Simulation summary

DFT (r2SCAN) gives an In atom (neighbours O at 2.04, 2.06, 2.06 and 2.09 Å; nearest metal In at 2.97 Å; 2.52 Å from the defect) at an O vacancy (charge +2; the missing O was bonded to 2 In and 1 Ga; nearest metals Ga at 2.1 Å, In at 2.5 Å, In at 2.5 Å, Ga at 2.6 Å and Ga at 3.3 Å) in non-crystalline InGaZnO4 (remark: not checked against measurements; a learned potential made the glass; without the cell's charged background, about 0.2 eV higher per unit of positive charge; with the core hole its sign may differ) an initial-state In 1s core-level shift (CLS) from the mean In binding energy in the defect-free film of 0.31 eV and an In 1s binding energy shift without final-state effects, relative to the same atom in the absence of the defect of 0.54 eV.